At the r2SCAN+rVV10 level, CsLiPuTe3 in No. 63 shows an electron occupation of the 5p subshell per cesium atom of 6.0, a normalized first moment of the occupied Cs 5p projected density of states about the VBM of -8.08 eV, an electron occupation of the 6d subshell per plutonium atom of 2.5, an electron occupation of the 5f subshell per plutonium atom of 5.2, a normalized first moment of the occupied Pu 5f projected density of states about the VBM of -1.35 eV and an electron occupation of the 5s subshell per tellurium atom of 1.7.

According to r2SCAN+rVV10, C14H16N2O in No. 2 has an electron occupation of the 2p subshell per nitrogen atom of 3.6 and a normalized first moment of the occupied N 2p projected density of states about the VBM of -4.60 eV.

At the r2SCAN level, Sr2ScSbO6 in No. 87 shows an electron occupation of the 3d subshell per scandium atom of 1.3, a normalized first moment of the occupied Sc 3d projected density of states about the VBM of -2.54 eV, an electron occupation of the 5s subshell per antimony atom of 0.6, a normalized first moment of the occupied Sb 5s projected density of states about the VBM of -7.43 eV, an electron occupation of the 5p subshell per antimony atom of 1.0 and a normalized first moment of the occupied Sb 5p projected density of states about the VBM of -4.26 eV.

According to r2SCAN, Li2SiF6 in No. 150 has an electron occupation of the 3p subshell per silicon atom of 0.6, a normalized first moment of the occupied Si 3p projected density of states about the VBM of -4.06 eV, an electron occupation of the 2p subshell per fluorine atom of 5.7 and a normalized first moment of the occupied F 2p projected density of states about the VBM of -1.88 eV.

At the r2SCAN level, Ca2Ag2Ge in No. 15 shows an electron occupation of the 4d subshell per silver atom of 9.9, a centre of gravity of the occupied Ag 4d states with respect to the Fermi energy of -5.33 eV, an electron occupation of the 4s subshell per germanium atom of 1.7, a centre of gravity of the occupied Ge 4s states with respect to the Fermi energy of -8.37 eV, an electron occupation of the 4p subshell per germanium atom of 4.0 and a centre of gravity of the occupied Ge 4p states with respect to the Fermi energy of -2.22 eV.

At the r2SCAN level, Sr3Pd6As4P2 in No. 71 shows an electron occupation of the 4d subshell per palladium atom of 9.3, a centre of gravity of the occupied Pd 4d states with respect to the Fermi energy of -3.28 eV, an electron occupation of the 4s subshell per arsenic atom of 1.7, a centre of gravity of the occupied As 4s states with respect to the Fermi energy of -11.38 eV, an electron occupation of the 4p subshell per arsenic atom of 3.9 and a centre of gravity of the occupied As 4p states with respect to the Fermi energy of -3.59 eV.

At the r2SCAN level, LiLu2IrO6 in No. 14 shows an electron occupation of the 5d subshell per lutetium atom of 1.2, a normalized first moment of the occupied Lu 5d projected density of states about the VBM of -4.28 eV, an electron occupation of the 4f subshell per lutetium atom of 14, a normalized first moment of the occupied Lu 4f projected density of states about the VBM of -3.20 eV, an electron occupation of the 5d subshell per iridium atom of 6.4 and a normalized first moment of the occupied Ir 5d projected density of states about the VBM of -4.62 eV.

According to r2SCAN, YRh2Si2 in No. 129 has an electron occupation of the 4d subshell per yttrium atom of 2.0, a centre of gravity of the occupied Y 4d states with respect to the Fermi energy of -2.79 eV, an electron occupation of the 4d subshell per rhodium atom of 8.4, a centre of gravity of the occupied Rh 4d states with respect to the Fermi energy of -3.29 eV, an electron occupation of the 3p subshell per silicon atom of 2.8 and a centre of gravity of the occupied Si 3p states with respect to the Fermi energy of -3.83 eV.